DFT results

* Mg<sub>2</sub>HgZn<sub>2</sub>Se<sub>5</sub> in C2, monoclinic: r2SCAN+rVV10 cell volume per atom 25.0 Å³/atom